First-principles data

Formula	Symmetry	Case	observed	Functional	Calculated band gap [eV]
CuPt-ordered InGaP2	R3m	-	band gap = 1.85 eV (CuPt-ordered, 298 K, ordered alloy, smallest gap observed)	PBE	0.53
HfSTe	P3m1	2D form, 2-layer	-	PBE	0.00